Computed values

compound & space group & case & method & remark & result \\
\hline
2H-tungsten diselenide & - & point defect Zr(W) & DD-RSH-CAM & - & lowest value of q among the stable charge states -2 e \\
clean (110) facet of W & - & inhibitor layer of FC6H4NH2 (bound by FC6H4NH2 → C6H5NF* + ½ H2), 1.48 nm² cell & r²SCAN+rVV10 & this method missed its lab check on layers' densities and losses & ΔE per molecule added, θ = 0 → 0.7 nm⁻² -2.98 eV; ΔE per molecule added, θ = 0.7 → 1.3 nm⁻² -3.29 eV; ΔE per molecule added, θ = 1.3 → 2 nm⁻² -2.09 eV; ΔE per molecule added, θ = 2 → 2.7 nm⁻² -2.34 eV; ΔE per molecule added, θ = 2.7 → 3.4 nm⁻² -0.04 eV \\
silicon (100) surface in the 2×1 reconstruction with one hydrogen atom at each end of every dimer & - & etch step (*O)(*Si)(*SiH)SiH + H(g) → (*O)(*SiH)SiH2 + *Si• (H• breaking the Si-Si back bond; O inserted in one of its back bonds), 1.18 nm² cell & r²SCAN+rVV10 & its k-points omit Γ, so the gap may be too wide & highest occupied orbital energy of the initial slab on the absolute vacuum scale -5.35 eV; lowest unoccupied orbital energy of the initial slab on the absolute vacuum scale -3.49 eV; top of the slab's occupied states relative to vacuum at the end of the step, with any evolved gas removed -4.81 eV; E_LUMO − E_vac of the slab (after the step, any gaseous product desorbed) -3.82 eV \\
hydroxylated monoclinic ZrO2(-111), with 4.5 bridging OH per nm² & - & bis(cyclopentadienyl)dihydridomolybdenum adsorbed, 1.33 nm² cell & transition-state theory on HSE06-D3(BJ)//r²SCAN+rVV10 & not checked against measurements; includes a rearrangement of the surface & Arrhenius activation energy Ea,des for desorption of the intact molecule, T = 250 °C 1.10 eV; log10(k_des/s⁻¹) for molecular desorption at 150 °C 4.1; log10(k_des/s⁻¹) for molecular desorption at 250 °C 6.7; log10(k_des/s⁻¹) for molecular desorption at 350 °C 8.4; log10(k_des/s⁻¹) for molecular desorption at 450 °C 9.6 \\
wurtzite-type GaN with magnesium substituted on 16.7% and hafnium on 16.7% of the cation sites & - & (0001) film at -2% biaxial strain, one quasi-random Ga32Mg8Hf8N48 cell & r²SCAN+rVV10 & the same calculation in HSE06 missed its lab check & computed Eg (counting any defect levels) 2.12 eV \\
L12-ordered CuAu3 & - & averaged over orientations, single crystal with fully diffuse surfaces & r²SCAN + a Boltzmann size-effect model & not checked against measurements; its bulk resistivity comes from a calculation that missed its lab check & line resistivity at 295 K (5 nm CD, aspect ratio 1) 25.2 micro-ohm cm; line resistivity at 295 K (10 nm CD, aspect ratio 1) 15.2 micro-ohm cm; line resistivity at 295 K (20 nm CD, aspect ratio 1) 9.99 micro-ohm cm; line resistivity at 295 K (50 nm CD, aspect ratio 1) 6.86 micro-ohm cm \\
the reaction Co(CO)3(NO)(g) → Co(s) + C(s) + 2 CO2(g) + 1/2 N2(g) & - & - & r²SCAN+rVV10//rev-vdW-DF2 & this method missed its lab check, putting depositions too far uphill & reaction energy (electronic) -3.25 eV; Gibbs reaction energy at 200 °C, all gases at 1 bar each -3.90 eV; Gibbs reaction energy at 300 °C, all gases at 1 bar each -4.03 eV; Gibbs reaction energy at 400 °C, all gases at 1 bar each -4.16 eV \\
amorphous SiO2 with 4.1 OH per nm² & - & Al atom (bonded to 3 C, and to O of the surface) of intact adsorbed AlMe3, coverage 0.69 per nm² & r²SCAN+rVV10 & one small patch, and a learned potential made the glass; the surface is metastable, as it has a lower form; at best metastable, as a reacted form is lower & min. Al-C bond distance 1.96 Å; distance from Al to its farthest bonded C neighbor 2.01 Å; Al–O(surf) bond length 1.99 Å; height above the topmost non-hydrogen atom of the adsorbate-free surface 1.8 Å \\
amorphous indium gallium zinc oxide with an atomic ratio of In:Ga:Zn = 2:1:2 & - & random O atom, defect-free & LAK with a full core hole on r²SCAN geometries & such values missed their lab check; a learned potential made the glass & average O K-edge XAS onset for the 5 atoms with 2 In and 2 Zn nearest neighbors (σ_abs = 0.25 Mb, 1 eV broadening, calibrated against the measured peak of ZnO) 531.82 eV; average O K-edge XAS onset for the 4 atoms with 3 In and 1 Zn nearest neighbors (σ_abs = 0.25 Mb, 1 eV broadening, calibrated against the measured peak of ZnO) 531.50 eV; average K-edge X-ray absorption threshold of the 4 oxygen sites bound to 1 In, 1 Ga and 1 Zn, taken where the cross section reaches 0.25 Mb with 1 eV broadening and calibration against the measured peak of ZnO 531.96 eV; center of gravity of the O K-edge absorption from 528 to 548 eV (mean of 32 sites, 1 eV broadening, energy scale calibrated to the measured ZnO peak) 538.44 eV; center of gravity of the O K-edge absorption spectrum between 528 and 548 eV (broadened by 1 eV, calibrated against the measured peak of ZnO, lowest of 32 sites) 537.91 eV; spectral centre of mass of the O K-edge absorption (528 to 548 eV, 1 eV smearing, calibrated using the measured peak of ZnO, maximum among 32 sites) 539.03 eV \\
the gas-phase dissociative ionization e⁻ + GeH2(SiH3) → GeH2 + SiH3⁺ + 2 e⁻ & - & - & PBE0-D3(BJ)//ωB97X-D3(BJ) & not checked against measurements & thermodynamic threshold energy at 0 K 10.38 eV \\
reaction Ni(CH3N(CH3)CH2C(CH3)O)(dmap)* → Ni(dmap)* + CH3N(CH3)CH2C(CH3)O* on Ni/Si-terminated NiSi(111) & - & dmap: 1-dimethylamino-2-propoxide & optB88-vdW//rev-vdW-DF2 & the same calculation in rev-vdW-DF2 missed its lab check; the saddle has no imaginary mode on a rigid slab; the surface itself rearranges; further bonds break past the saddle & activation energy (Ea) relative to the adsorbed reactant state 0.38 eV \\
gaseous Ge(O)Me & - & name: methyloxogermanium & ωB97M-V without VV10//ωB97X-D3(BJ) & not checked against measurements & static electronic polarizability (αxx + αyy + αzz)/3 7.63 Å³ \\
zinc-blende GeSi & F-43m & point defect Cu(Si) & HSE06 & - & d_min(Cu–Ge), q = -2 2.29 Å; displacement of Cu from the lattice site in charge state -2 0.01 Å \\
GeO2/Ge(111) interface & - & Ge atom (bonded to 3 O at 1.74 to 1.76 Å and 1 Ge at 2.48 Å; 1.6 Å into the amorphous GeO2 from the interface) in a stack & r²SCAN ΔSCF on HSE06 geometries & atoms' shifts narrowly missed their lab check; one small model of the interface; includes this model's interface dipole & Ge 2p core-level shift with respect to the mean binding energy in the germanium interior 1.31 eV \\
initially bare monoclinic HfO2(-111), after replacing 10.7 O per nm² by 2 F each & - & 1.31 nm² cell & RPBE//r²SCAN+rVV10 & a rebuilt layer, which a real surface needn't reach & vacuum level shift relative to the unmodified surface, referenced to the electrostatic potential deep in the slab 1.98 eV \\
reaction AlH2(Cp)* → AlH2* + (Cp)* on Al/Rh-terminated RhAl(110) & - & - & r²SCAN+rVV10//rev-vdW-DF2 & the same calculation in rev-vdW-DF2 missed its lab check & activation energy (Ea) relative to the adsorbed reactant state 0.44 eV; energy of the activated complex relative to the reactant in the gas phase -3.38 eV \\
a-Ta36Si24N40 & - & melt-quenched & PBEsol & a learned potential made the glass & Fermi-level density of states 0.32 states/(eV atom) \\
native oxide of tungsten, modeled as amorphous WO3 with 4.1 OH per nm² & - & bis(ethylcyclopentadienyl)ruthenium adsorbed on a full inhibitor layer of bis(dimethylamino)dimethylsilane (bound by SiMe2(NMe2)2 + 2 H* → SiC4H13N* + C2H7N; 2.0 per nm²), 1.46 nm² cell & r²SCAN+rVV10 & one patch of a glass that a learned potential made & closest C···H contact, C of the molecule to H of an inhibitor 2.62 Å; precursor Ru height relative to the top of the undisturbed layer (highest heavy atom) 2.0 Å; net QTAIM (Bader) charge of the adsorbed species 0.02 e \\
amorphous Ga-Zn oxide (Ga:Zn = 5:1) & - & Ga atom (bonded to 4 O; 2.98 Å from the defect) at an O vacancy (charge 0; the missing O was bonded to 2 Ga and 1 Zn; nearest metals Ga at 1.6 Å, Ga at 1.8 Å, Zn at 2.5 Å, Ga at 3.0 Å and Ga at 3.3 Å) & r²SCAN & not checked against measurements; a learned potential made the glass; with the core hole its sign may differ & Ga 1s binding energy shift without final-state effects, relative to the Ga average in the defect-free film 0.34 eV; defect-induced initial-state shift in the Ga 1s binding energy of the same atom 0.05 eV \\
wurtzite Zn0.67Mg0.33O with Zr on 4.17% of the cation sites and compensating vacancies on 4.17% of the cation sites & - & stress-free, one quasi-random Zn28Mg16Zr2O48 cell, single domain & LDA & not checked against measurements & piezoelectric stress coefficient e33 1.71 C/m2; piezoelectric stress coefficient e31 -0.51 C/m2; piezoelectric stress coefficient e15 -0.39 C/m2; e31,f piezoelectric coefficient of a substrate-clamped film -1.85 C/m2 \\
amorphous phase of InGaZnO4 (270 K/ps quench) & - & Zn atom (bonded to 4 O; 3.18 Å from the defect) at interstitial H (charge -1; as H on metal; nearest metals Zn at 1.6 Å, Zn at 1.8 Å, In at 2.7 Å, Zn at 3.2 Å and Zn at 3.6 Å) & HSE06 on r²SCAN geometries & such values missed their lab check; a learned potential made the glass; the structure isn't a minimum in HSE06; usually not the lowest form at this charge & C_Q (e²qQ/h) of ⁶⁷Zn 27.5 MHz \\
C at the Σ3 (112)[1-10] symmetric tilt grain boundary (coherent twin) in bcc Mo & - & interstitial, 2.74 solute atoms per nm² & r²SCAN + Landauer transport & this method missed its lab check on pure metals' clean boundaries; may not be converged & excess specific resistance relative to the clean boundary 0.125 fΩ m²; resistance–area product (RA) 0.779 fΩ m²; average reflection probability R 48.3 %; conductance per area from the Landauer formula 0.6205 ×10¹⁵ S/m² \\
gas-phase dissociation SiCpH3 → SiH3 + Cp & - & - & ωB97M-V//ωB97X-D3(BJ) & not checked against measurements & bond dissociation energy (BDE) at 0 K 3.00 eV \\
intermetallic La2MgNi2 & P4/mbm & r2SCAN structure & LAK + Boltzmann transport with a constant mean free path & the same calculation in r2SCAN missed its lab check & ordinary RH at 295 K (H ∥ a, low-field limit, negative if electron-like) -1.35 ×10⁻¹⁰ m³/C; ordinary part of the weak-field Hall coefficient at 295 K for H//c (RH < 0 if electron-like) -1.54 ×10⁻¹⁰ m³/C; direction-averaged ordinary low-field Hall coefficient RH at 295 K (negative for electrons) -1.41 ×10⁻¹⁰ m³/C \\